Calculated properties

Experiment gives Ni2MnGa (Fm-3m) a saturation moment per atom of 1 μB (bulk samples). r2SCAN meta-GGA gives 5M martensite Ni2MnGa a net moment of 1.1 μB per atom.
r2SCAN+U gives AgNi2F6 (#136) a net moment of 0.0 μB per atom.
r2SCAN meta-GGA gives BaMgMnS3 (#63) a net moment of 0.0 μB per atom.
r2SCAN meta-GGA gives ZrCo2Sn2 (#59) a net moment of 0.0 μB per atom.
r2SCAN meta-GGA gives Na2ZnInF8 (#10) a net moment of 0.0 μB per atom.
r2SCAN+rVV10 gives Na2PuCdSb2 (#26) a net moment of 1.0 μB per atom.
r2SCAN+rVV10 predicts that MnGe2Te4 (#166) has a net moment of 0.0 μB per atom.
r2SCAN meta-GGA gives VNiRhPd (#119) a net moment of 0.1 μB per atom.
r2SCAN+rVV10 predicts that Pt2VS6 (#2) has a net moment of 0.1 μB per atom.
r2SCAN meta-GGA gives CeAu4Zn2 (I4/mmm) a net moment of 0.0 μB per atom.
r2SCAN+U gives LiSrFeF6 (#14) a net moment of 0.0 μB per atom.
r2SCAN meta-GGA gives YMnGa (#62) a net moment of 0.0 μB per atom.